Crystal; Space group; Case; Functional; Remark; Result
the gas-phase ion-pair formation e⁻ + Si(O)H(OH) → SiO(OH)⁺ + H⁻ + e⁻; -; -; ωB97M-V//ωB97X-D3(BJ); not checked against measurements; thermodynamic threshold energy at 0 K 12.08 eV
heavily gallium-doped 3C-SiC (F-43m, doping concentration 3.0×10²¹ cm⁻³, 6.25% Si-site substitution); -; neutral dopants in a periodic supercell, undoped r2SCAN lattice parameters, without SOC; TASK on r²SCAN geometries; the same calculation in HSE06 missed its lab check; "calculated E_g(charged) − E_g(neutral) for the undoped host with as many holes in jellium 0.082 eV; optical effective mass of the undoped host with the same number of holes in a jellium background 0.704 m0; bare plasma energy of the undoped host with the same number of holes in jellium 2.43 eV"
amorphous SiO2 with 4.1 OH groups/nm²; -; "C atom (in a molecule with no bond to the surface; bonded to 3 H and C; one of 2 alike) of intact adsorbed acetone, coverage 0.69 × 10¹⁴ cm⁻²"; HSE06 ΔSCF on r²SCAN+rVV10 geometries; "not checked against measurements; one small patch, and a learned potential made the glass; the surface is metastable, as it has a lower form; at best metastable, as a reacted form is lower"; core-level C 1s binding-energy shift (relative to C bonded to 3 H and C in gaseous acetone) -0.10 eV
F substituting for one Ru atom in the top layer of the Al/Ru-terminated RuAl(110) surface; -; optimized geometry has F off its nominal site; RPBE on rescaled rev-vdW-DF2 geometries; the same calculation in rev-vdW-DF2 missed its lab check on pure metals; "substitution energy ΔE_sub (F source: HF gas minus 0.5 H2, Ru sink: solid Ru) -0.51 eV; segregation energy relative to the equivalent site 4.2 Å below the surface (negative if this site is favored) -3.27 eV"
hydroxylated α-Al2O3(0001) surface with 15.3 bridging OH groups per nm²; -; "surface Al atom (bonded to 6 O; 1.2 Å below the surface's top heavy atom; one of 7 alike)"; r²SCAN on r²SCAN+rVV10 geometries; -; "Bader charge on Al in the ground state 2.52 e; Q_Bader of Al (final state, incl. core-hole charge) 2.98 e"
bare Ru(0001) surface; -; tricarbonyl(trimethylenemethane)ruthenium adsorbed, 1.01 nm² supercell, gas pressure 10 Pa; transition-state theory on optB88-vdW//r²SCAN+rVV10; "not checked against measurements; the adsorbed molecule has a nearly broken bond"; log10 of the equilibrium site occupancy (fraction of sites) by the intact molecule at 250 °C, neglecting reactions 0.0
bare W(110) surface; -; "reaction [C2H6N]* + HfCp(OMe)3 → OMe* + [C2H6N]Hf(C5H5)(OMe)2 (HfCp(OMe)3 = (cyclopentadienyl)trimethoxohafnium) at a full inhibitor layer of bis(dimethylamino)dimethylsilane (bound by SiMe2(NMe2)2 → SiC4H12N* + C2H6N*; 1.3 per nm²), 1.48 nm² supercell, gas pressure 10 Pa"; transition-state theory on rev-vdW-DF2//r²SCAN+rVV10; "not checked against measurements; a structure isn't fully relaxed; from a constrained structure, not a true saddle; with estimated vibrations"; "log10 of the site-normalised net rate (s⁻¹) at 150 °C, parallel reactions not considered -21.7; log10 of the site-normalised net rate (s⁻¹) at 250 °C, parallel reactions not considered -19.0; log10 of the site-normalised net rate (s⁻¹) at 350 °C, parallel reactions not considered -17.1"
wurtzite ZnO with Be on 25% of the cation sites; -; (0001) film at +1% biaxial strain, one quasi-random Zn36Be12O48 cell; r²SCAN+rVV10; not checked against measurements; "static dielectric tensor component ε_11 = ε_22 at constant strain (3 ∥ c) 8.83; static dielectric constant along c at fixed strain 9.84"
hydroxylated rutile SnO2(110), with 4.7 terminal OH and 4.7 bridging OH per nm², after replacing 9.3 OH per nm² by F; -; reaction OH(surface) + HF(g) → F(surface) + H2O(g), 1.29 nm² surface cell; RPBE//r²SCAN+rVV10; "not checked against measurements; sensitive to the slab's thickness"; "cumulative average reaction energy up to this coverage, starting from zero -0.11 eV; avg. reaction energy, initial coverage 7.0 nm⁻², final coverage as stated 0.12 eV"
pristine AlN (10-10) facet; -; "surface Al atom (bonded to 3 N; 0.9 Å below the adsorbate-free surface's top heavy atom) beside reacted NF3 (split into N (on N) and 3 × F (on Al)), coverage 1.08 × 10¹⁴ cm⁻²"; PBEsol ΔSCF on r²SCAN+rVV10 geometries; "its lab check passed, but had no case like this; its calibration, in a metal, may not carry over; other products may be lower"; Al 2p3/2 XPS binding energy referred to the vacuum level of the surface before adsorption and calibrated to a single measured peak 78.16 eV
intermediate in the aqueous cleavage of the Ge-S bond of GeH2(OH)-SGeH3 (a cluster model of GeS2) by water; -; "3 further explicit waters, in pure water, associative path; at this point: adduct"; B3LYP-D4/C-PCM; -; Ge(central)–S(leaving) bond length 2.565 Å
substitutional zinc on an tungsten site in a-WN; -; mean of the per-site values; PBEsol on r²SCAN geometries; "not checked against measurements; a learned potential made the glass"; E_sub (vs. bulk Zn and bulk W) 1.25 eV
β-Si3N4(0001) (NH2: 6.0 nm⁻², NH: 6.0 nm⁻²); -; "band of the N-H stretch of hydrogen-bonded NH2 bonded to two Si (the lower in wavenumber of 2 such; one mode per cell) at the reacting site before the step N-MoCl4* + NH3 → N-MoCl3(NH2)* + HCl (earlier: MoCl5 binds at N-H and loses Cl as HCl; one surface proton had also moved), cell area 1.5 nm²"; rev-vdW-DF2; not checked against measurements; IR intensity per cell from the dynamic dipole normal to the surface 13 km/mol
diamond cubic silicon; #227; substitutional Sn atom neighboring a H interstitial defect, charge 0, spin 1/2, about C3v symmetry, nucleus: Si with 1 H at 1.56 Å, 3 Si at 2.34 to 2.35 Å and 1 Sn at 2.83 Å, 2.83 Å from the atom with the most spin; DD-PBE0 on HSE06 geometries; "this charge is never the stable one; sensitive to the k-mesh"; site spin magnetisation (Voronoi-cell integration) 0.068 electrons
Ti(CH3)Cl3* dissociation to Ti(CH2)Cl3* + H* on the TiN(100) surface exposing both N and Ti; -; -; harmonic transition-state theory on rev-vdW-DF2; this method missed its lab check on barriers; "base-10 logarithm of the forward reaction rate constant in s⁻¹ at 200 °C -1.0; base-10 logarithm of the forward reaction rate constant in s⁻¹ at 300 °C 1.4; base-10 logarithm of the forward reaction rate constant in s⁻¹ at 400 °C 3.1; log10 k_b (s⁻¹ per site, unit coverages) at 300 °C 9.4; log10 of the fraction of gas-phase collisions with the surface that lead to reaction at 300 °C 0.0"
wurtzite GaN with Be on 12.5% of the cation sites and Si on 12.5% of the cation sites; -; stress-free, one quasi-random Ga36Be6Si6N48 cell; r²SCAN+rVV10; -; "mean Z*_⊥(Ga), perpendicular to c 2.62 e; mean c-axis Born effective charge of Ga 2.76 e; mean Z*_⊥(Si), perpendicular to c 3.15 e; mean c-axis Born effective charge of Si 3.30 e; mean Z*_⊥(Be), perpendicular to c 1.85 e; mean c-axis Born effective charge of Be 1.91 e"